compound  symmetry  theory  remark  result
body-centered cubic magnesium  -  r2SCAN + Boltzmann transport  the phonons aren't converged; the lattice has imaginary phonons at 295 K in one or more functionals  ρph(295 K) 6.09 micro-ohm cm; ρph(373 K) 7.77 micro-ohm cm; ρph(673 K) 14.1 micro-ohm cm
L12 MgAg₃  -  r2SCAN + Boltzmann transport with electron-phonon scattering  this method missed its lab check  ρph(295 K) 3.00 micro-ohm cm; electron mean free path λ at 295 K, from the ρλ product and the phonon-limited resistivity 28.6 nm
Ru₂NbAl  #225  PBEsol + Boltzmann transport  the same calculation in r2SCAN missed its lab check; it has a gap in HSE06, so may be no metal  ρph(295 K) 27.3 micro-ohm cm; ρph(373 K) 34.4 micro-ohm cm; ρph(673 K) 56.1 micro-ohm cm
Cu₂Sb (dicopper antimonide)  #129  RPBE + Boltzmann transport  the same calculation in r2SCAN missed its lab check  electron-phonon resistivity at 295 K along [100] 11.6 micro-ohm cm; c-axis phonon-limited resistivity at 295 K 13.3 micro-ohm cm; phonon-limited electrical resistivity at 295 K, averaged over directions 12.1 micro-ohm cm
Zr₃Al  #221  RPBE + Boltzmann transport  the same calculation in r2SCAN missed its lab check  ρph(295 K) 34.7 micro-ohm cm; ρph(373 K) 44.8 micro-ohm cm; ρph(673 K) 84.3 micro-ohm cm
γ-CuTi-type ZrAg  -  RPBE + Boltzmann transport with electron-phonon scattering  the same calculation in r2SCAN missed its lab check  electron-phonon resistivity at 295 K along [100] 16.1 micro-ohm cm; c-axis phonon-limited resistivity at 295 K 18.4 micro-ohm cm; resistivity due to phonon scattering at T = 295 K (1/σ_avg, with σ averaged over directions) 16.8 micro-ohm cm; electron mean free path λ at 295 K, from the ρλ product and the phonon-limited resistivity 8.21 nm
MAX-phase Ti₂GaC  -  r2SCAN + Boltzmann transport with electron-phonon scattering  this method missed its lab check  electron-phonon resistivity at 295 K along [100] 10.6 micro-ohm cm; c-axis phonon-limited resistivity at 295 K 52.6 micro-ohm cm; resistivity due to phonon scattering at T = 295 K (1/σ_avg, with σ averaged over directions) 14.4 micro-ohm cm; electron mean free path λ at 295 K, from the ρλ product and the phonon-limited resistivity 11.2 nm
A15 trimolybdenum silicide  #223  r2SCAN + SOC + Boltzmann transport  the same calculation in r2SCAN missed its lab check  ρph(295 K) 13.2 micro-ohm cm; ρph(373 K) 17.3 micro-ohm cm; ρph(673 K) 32.6 micro-ohm cm
Zr2Ga  I4/mcm  r2SCAN + Boltzmann transport with electron-phonon scattering  this method missed its lab check  electron-phonon resistivity at 295 K along [100] 47.9 micro-ohm cm; c-axis phonon-limited resistivity at 295 K 25.2 micro-ohm cm; resistivity due to phonon scattering at T = 295 K (1/σ_avg, with σ averaged over directions) 36.8 micro-ohm cm; electron mean free path λ at 295 K, from the ρλ product and the phonon-limited resistivity 3.26 nm
TiRe  Pm-3m  r2SCAN + Boltzmann transport with electron-phonon scattering  this method missed its lab check  ρph(295 K) 6.56 micro-ohm cm; electron mean free path λ at 295 K, from the ρλ product and the phonon-limited resistivity 9.55 nm
L12 ZrRh₃  #221  PBEsol + Boltzmann transport  the same calculation in r2SCAN missed its lab check  ρph(295 K) 11.3 micro-ohm cm; ρph(373 K) 14.5 micro-ohm cm; ρph(673 K) 26.0 micro-ohm cm
LuTl₃  #221  PBEsol + Boltzmann transport with electron-phonon scattering  the same calculation in r2SCAN missed its lab check  ρph(295 K) 15.9 micro-ohm cm; electron mean free path λ at 295 K, from the ρλ product and the phonon-limited resistivity 6.68 nm
Cd₃In  #221  PBEsol + Boltzmann transport  the same calculation in r2SCAN missed its lab check; the lattice has imaginary phonons at 295 K in one or more functionals  ρph(295 K) 7.87 micro-ohm cm; ρph(373 K) 9.99 micro-ohm cm; ρph(673 K) 18.2 micro-ohm cm
Pd₃In  #221  r2SCAN + Boltzmann transport with electron-phonon scattering  this method missed its lab check  ρph(295 K) 9.92 micro-ohm cm; electron mean free path λ at 295 K, from the ρλ product and the phonon-limited resistivity 10.0 nm
CaZn₅  #191  PBEsol + Boltzmann transport  the same calculation in r2SCAN missed its lab check  electron-phonon resistivity at 295 K along [100] 13.8 micro-ohm cm; c-axis phonon-limited resistivity at 295 K 9.28 micro-ohm cm; phonon-limited electrical resistivity at 295 K, averaged over directions 11.9 micro-ohm cm
L12 Al3Sc  Pm-3m  r2SCAN + Boltzmann transport with electron-phonon scattering  this method missed its lab check  ρph(295 K) 6.12 micro-ohm cm; electron mean free path λ at 295 K, from the ρλ product and the phonon-limited resistivity 21.5 nm
A15 Zr3Au  Pm-3n  r2SCAN + Boltzmann transport with electron-phonon scattering  this method missed its lab check  ρph(295 K) 49.1 micro-ohm cm; electron mean free path λ at 295 K, from the ρλ product and the phonon-limited resistivity 2.79 nm
ZrCu₂Zn  #225  RPBE + Boltzmann transport with electron-phonon scattering  the same calculation in r2SCAN missed its lab check  ρph(295 K) 21.9 micro-ohm cm; electron mean free path λ at 295 K, from the ρλ product and the phonon-limited resistivity 7.10 nm
PdIn  #221  r2SCAN + Boltzmann transport with electron-phonon scattering  this method missed its lab check  ρph(295 K) 10.2 micro-ohm cm; electron mean free path λ at 295 K, from the ρλ product and the phonon-limited resistivity 8.86 nm
antifluorite diiridium phosphide  -  PBEsol + Boltzmann transport  the same calculation in r2SCAN missed its lab check; the phonons aren't converged; the lattice has imaginary phonons at 295 K in one or more functionals  ρph(295 K) 4.19 micro-ohm cm; ρph(373 K) 5.43 micro-ohm cm; ρph(673 K) 10.1 micro-ohm cm
CaPd₂P₂  #139  r2SCAN + SOC + Boltzmann transport  the same calculation in r2SCAN missed its lab check  electron-phonon resistivity at 295 K along [100] 31.7 micro-ohm cm; c-axis phonon-limited resistivity at 295 K 11.8 micro-ohm cm; phonon-limited electrical resistivity at 295 K, averaged over directions 20.3 micro-ohm cm
Cu3Au-type ScIr₃  -  r2SCAN + SOC + Boltzmann transport  the same calculation in r2SCAN missed its lab check; the mean free path is too short for Boltzmann transport to be reliable  ρph(295 K) 28.0 micro-ohm cm; ρph(373 K) 35.2 micro-ohm cm; ρph(673 K) 59.3 micro-ohm cm
gamma-titanium aluminide  #123  RPBE + Boltzmann transport  the same calculation in r2SCAN missed its lab check  electron-phonon resistivity at 295 K along [100] 16.5 micro-ohm cm; c-axis phonon-limited resistivity at 295 K 29.7 micro-ohm cm; phonon-limited electrical resistivity at 295 K, averaged over directions 19.4 micro-ohm cm
B2 HfRu  -  r2SCAN + Boltzmann transport with electron-phonon scattering  this method missed its lab check  ρph(295 K) 5.47 micro-ohm cm; electron mean free path λ at 295 K, from the ρλ product and the phonon-limited resistivity 42.2 nm
L21 ScCu₂In  -  r2SCAN + Boltzmann transport with electron-phonon scattering  this method missed its lab check  ρph(295 K) 14.1 micro-ohm cm; electron mean free path λ at 295 K, from the ρλ product and the phonon-limited resistivity 9.63 nm
Heusler MgNi₂In  -  RPBE + Boltzmann transport with electron-phonon scattering  the same calculation in r2SCAN missed its lab check  ρph(295 K) 7.09 micro-ohm cm; electron mean free path λ at 295 K, from the ρλ product and the phonon-limited resistivity 11.1 nm
CsCl-type ScRu  -  RPBE + Boltzmann transport  the same calculation in r2SCAN missed its lab check  ρph(295 K) 8.56 micro-ohm cm; ρph(373 K) 11.0 micro-ohm cm; ρph(673 K) 19.1 micro-ohm cm
Ti₂Rh  #139  RPBE + Boltzmann transport  the same calculation in r2SCAN missed its lab check  electron-phonon resistivity at 295 K along [100] 9.58 micro-ohm cm; c-axis phonon-limited resistivity at 295 K 17.5 micro-ohm cm; phonon-limited electrical resistivity at 295 K, averaged over directions 11.3 micro-ohm cm
AlB2-type tantalum diboride  #191  PBEsol + Boltzmann transport with electron-phonon scattering  the same calculation in r2SCAN missed its lab check  electron-phonon resistivity at 295 K along [100] 9.35 micro-ohm cm; c-axis phonon-limited resistivity at 295 K 9.10 micro-ohm cm; resistivity due to phonon scattering at T = 295 K (1/σ_avg, with σ averaged over directions) 9.26 micro-ohm cm; electron mean free path λ at 295 K, from the ρλ product and the phonon-limited resistivity 6.20 nm
SrAg₂Ge₂  #139  r2SCAN + Boltzmann transport  this method missed its lab check  electron-phonon resistivity at 295 K along [100] 15.8 micro-ohm cm; c-axis phonon-limited resistivity at 295 K 9.15 micro-ohm cm; phonon-limited electrical resistivity at 295 K, averaged over directions 12.7 micro-ohm cm
LiRuGa₂  #225  r2SCAN + Boltzmann transport with electron-phonon scattering  this method missed its lab check  ρph(295 K) 23.2 micro-ohm cm; electron mean free path λ at 295 K, from the ρλ product and the phonon-limited resistivity 3.78 nm
LiAg₂Ge  #225  PBEsol + Boltzmann transport  the same calculation in r2SCAN missed its lab check  ρph(295 K) 11.4 micro-ohm cm; ρph(373 K) 14.5 micro-ohm cm; ρph(673 K) 26.5 micro-ohm cm